Calculated properties

Crystal & Symmetry & Case & Functional & Remark & Result \\
\hline
YB & R-3m & - & HISS & - & electronic density of states near the Fermi level (within about 0.4 eV) 0.556 states/eV per atom \\
C15 ZrMo2 & Fd-3m, no. 227 & Nb_Zr defect, 1/8 substitution & LAK & - & electronic density of states near the Fermi level (within about 0.4 eV) 0.527 states/eV per atom \\
CrCuAl & P4/nmm & Zn substituting for Al, 1 in 8 & optB86b-vdW & - & electronic density of states near the Fermi level (within about 0.4 eV) 0.469 states/eV per atom \\
La2Pd6Zn & P-3m1, no. 164 & - & HISS & - & electronic density of states near the Fermi level (within about 0.4 eV) 0.190 states/eV per atom \\
MgSc3Fe8 & R3m & - & N12 & - & electronic density of states near the Fermi level (within about 0.4 eV) 1.083 states/eV per atom; spin polarization ratio near the Fermi energy -13.74 %; max. atomic spin moment ms 1.751 μ_B \\
CdO (cadmium monoxide) & Fm-3m, no. 225 & - & DFT-PBEsol & - & electronic density of states near the Fermi level (within about 0.4 eV) 0.315 states/eV per atom; GH 49.12 GPa; Hill Young's modulus EH 132.5 GPa; C11 217.5 GPa; C12 110.5 GPa; C44 46.40 GPa \\
CaPtIn5 & P4/mmm & Ge substituting for In (11-fold site), 1 in 20 & rev-vdW-DF2 & - & electronic density of states near the Fermi level (within about 0.4 eV) 0.372 states/eV per atom \\
Nb2MoSe2Te4 & P3m1, no. 156 & - & rVV10 & - & electronic density of states near the Fermi level (within about 0.4 eV) 0.667 states/eV per atom \\
ordered In0.5Al0.5S & C2/m, no. 12 & I_S defect (2-fold site), 1/16 substitution & DFT-PBEsol & - & electronic density of states near the Fermi level (within about 0.4 eV) 0.056 states/eV per atom \\
MoVSe4 & Pmma, no. 51 & Cl_Se defect (next to 1 Mo and 2 V), Cl doping level: 6.25% & r²SCAN+rVV10 & - & electronic density of states near the Fermi level (within about 0.4 eV) 0.312 states/eV per atom; spin polarization ratio near the Fermi energy -29.36 %; total magnetic moment per cell 2.536 μ_B; max. atomic spin moment ms 0.848 μ_B \\
Pt2Cu2Al & R-3m, no. 166 & Vac_Cu^0 defect, simulation box of 35 atoms & DFT-PBEsol & - & electronic density of states near the Fermi level (within about 0.4 eV) 0.615 states/eV per atom \\
Ta7Nb5 & Cmmm, no. 65 & Ti_Nb defect (site 3 of 3), 1/10 substitution & DFT (r2SCAN) & - & electronic density of states near the Fermi level (within about 0.4 eV) 1.344 states/eV per atom \\
HfMo2CrN4 & Pm & neutral N vacancy (site 4 of 8), 32-atom cell & BEEF-vdW & - & electronic density of states near the Fermi level (within about 0.4 eV) 0.398 states/eV per atom; spin polarization ratio near the Fermi energy -0.14 %; total magnetic moment per cell 0.148 μ_B; max. atomic spin moment ms 2.294 μ_B \\
Rh5Pt & P-62m, no. 189 & - & SCAN+rVV10 & - & electronic density of states near the Fermi level (within about 0.4 eV) 1.674 states/eV per atom \\
Co7Cu & R-3m & - & DFT-PBEsol & - & electronic density of states near the Fermi level (within about 0.4 eV) 1.058 states/eV per atom; spin polarization ratio near the Fermi energy -58.41 %; max. atomic spin moment ms 1.644 μ_B \\
HfTiSe2Te2 & P3m1, no. 156 & Sb_Te defect (site 1 of 4), 1/12 substitution & rVV10 & - & electronic density of states near the Fermi level (within about 0.4 eV) 0.452 states/eV per atom \\
A15 Mo3Al & Pm-3n, no. 223 & Ru_Mo defect, 1/24 substitution & HISS & - & electronic density of states near the Fermi level (within about 0.4 eV) 0.382 states/eV per atom \\
FeW3 & Fm-3m & Ru substituting for W (next to 8 W), 1 in 24 & DFT-PBEsol & - & electronic density of states near the Fermi level (within about 0.4 eV) 0.817 states/eV per atom; spin polarization ratio near the Fermi energy 22.99 %; total magnetic moment per cell 14.74 μ_B; max. atomic spin moment ms 1.835 μ_B \\
NiAl2O4 (nickel(II) aluminate) & I41/amd, no. 141 & Pb_Al defect, 1/8 substitution & DFT (r2SCAN) & - & electronic density of states near the Fermi level (within about 0.4 eV) 0.160 states/eV per atom; spin polarization ratio near the Fermi energy -54.79 %; total magnetic moment per cell 8.1 μ_B; max. atomic spin moment ms 1.656 μ_B \\
Y2Hf3Zn2 & R3m, no. 160 & Cd_Zn defect (next to 4 Hf, 4 Y and 3 Zn), 1/8 substitution & TM & - & electronic density of states near the Fermi level (within about 0.4 eV) 0.719 states/eV per atom \\
LaTi2Ir2 & I4/mmm, no. 139 & Vac_La^0 defect, simulation box of 25 atoms & DFT-PBEsol & - & electronic density of states near the Fermi level (within about 0.4 eV) 0.872 states/eV per atom \\
MgYAgCu & F-43m, no. 216 & Vac_Mg^0 defect, simulation box of 32 atoms & OFR2 & - & electronic density of states near the Fermi level (within about 0.4 eV) 0.654 states/eV per atom \\
TaSn4Se10 & P-3m1, no. 164 & - & HISS & doubtful: the cell's symmetry or starting geometry may have kept it from a lower structure & electronic density of states near the Fermi level (within about 0.4 eV) 0.168 states/eV per atom \\
Y3LuNi16Cd4 & P-43m, no. 215 & - & DFT-PBEsol & - & electronic density of states near the Fermi level (within about 0.4 eV) 0.865 states/eV per atom; excess enthalpy over a mechanical mixture of F-43m YNi4Cd and F-43m LuNi4Cd 0.209 meV/atom \\